amorphous InGaZnO4 (cooled at 270 K/ps), Ga atom (bonded to 4 O; 3.83 Å from the defect) at an O vacancy holding two H (charge 0; as two H on metals; the missing O was bonded to 3 Zn; nearest metals Zn at 1.6 Å, Zn at 2.1 Å, Zn at 2.3 Å, Zn at 3.1 Å and In at 3.7 Å); r2SCAN (remark: not checked against measurements; a learned potential made the glass; with the core hole its sign may differ); initial-state Ga 1s binding-energy shift (relative to its element's mean in the defect-free film) 0.13 eV; initial-state Ga 1s binding-energy shift (relative to the same atom without the defect) -0.09 eV